According to r²SCAN+rVV10, Ba2(CN2)BrCl (space group Cm) has an E(VB) − E(VB−1) of 0.00 eV.